Calculated properties

Crystal  Space group  System  Functional  Remark  Result
sapphire (Al2O3)  -  Cr_Al defect, charge -1, spin 2, about C1 symmetry, nucleus: Cr with 6 O at 1.97 to 2.20 Å, part of the defect and with the most spin  DD-PBE0 on HSE06 geometries  -  integrated spin magnetization in the atom's Voronoi volume 3.650 electrons
monoclinic HfO2  -  Mg_Hf–Cu_i, charge +2, spin 1/2, about C1 symmetry, nucleus: Hf with 7 O at 2.03 to 2.26 Å, 2.12 Å from the atom with the most spin  PBEsol on HSE06 geometries  -  integrated spin magnetization in the atom's Voronoi volume -0.010 electrons
4H-SiC  -  Ge_Si–O_C, 4H polytype, charge +1, spin 1/2, on the hexagonal site of C and the quasi-cubic site of Si, about Cs symmetry, nucleus: Si with 4 C at 1.87 to 1.89 Å, 3.09 Å from the atom with the most spin, mean of 2 alike  DD-PBE0 on HSE06 geometries  -  integrated spin magnetization in the atom's Voronoi volume 0.008 electrons
diamond cubic Si  Fd-3m, cubic  Bi_Si–S_Si, charge 0, spin 1/2, about Cs symmetry, nucleus: Si with 4 Si at 2.35 to 2.37 Å, 3.73 Å from the atom with the most spin, mean of 2 alike  HSE06 hybrid DFT  probably depends on the cell's size  integrated spin magnetization in the atom's Voronoi volume 0.015 electrons; site-projected net spin of s character (PAW sphere) 0.002 electrons; PAW-sphere p spin population of the atom 0.002 electrons; d-projected spin magnetization within the atom's PAW sphere 0.001 electrons
beta-Si3N4  -  Ge_Si–P_Si, charge 0, spin 1/2, about C1 symmetry, nucleus: P with 4 N at 1.57 to 1.67 Å, part of the defect, 3.07 Å from the atom with the most spin  r²SCAN on HSE06 geometries  this charge is never the stable one  integrated spin magnetization in the atom's Voronoi volume 0.053 electrons
rutile SnO2  -  Cu_Sn defect, charge 0, spin 3/2, about C2v symmetry, nucleus: Sn with 6 O at 2.05 to 2.09 Å, 3.15 Å from the atom with the most spin, mean of 2 alike  DD-PBE0 on HSE06 geometries  the ground state is unsure  integrated spin magnetization in the atom's Voronoi volume -0.001 electrons
ordered Hf0.5Zr0.5O2  Pc, monoclinic  F_O–Y_Hf, polar orthorhombic phase, Hf and Zr in alternate (001) planes, charge +1, spin 1/2, on the O site with 2 Hf and 1 Zr at a mean 2.11 Å, about C1 symmetry, nucleus: Y with 1 F at 2.20 Å and 6 O at 2.20 to 2.35 Å, part of the defect, 2.35 Å from the atom with the most spin  r²SCAN on HSE06 geometries  a lower, rearranged state exists  integrated spin magnetization in the atom's Voronoi volume -0.002 electrons
zinc-blende GaP  F-43m, cubic  N_P–S_P, charge 0, spin 1/2, about Cs symmetry, nucleus: Ga with 1 N at 2.03 Å and 3 P at 2.37 to 2.40 Å, 3.33 Å from the atom with the most spin  DD-PBE0 on HSE06 geometries  this charge is never the stable one  integrated spin magnetization in the atom's Voronoi volume 0.049 electrons
hafnon (HfSiO4)  -  La_Hf–Ti_Hf, charge +1, spin 1, about C1 symmetry, nucleus: Si with 4 O at 1.60 to 1.64 Å, 1.64 Å from the atom with the most spin  HSE06 hybrid DFT  -  integrated spin magnetization in the atom's Voronoi volume -0.008 electrons; site-projected net spin of s character (PAW sphere) -0.003 electrons; PAW-sphere p spin population of the atom -0.007 electrons; d-projected spin magnetization within the atom's PAW sphere 0.001 electrons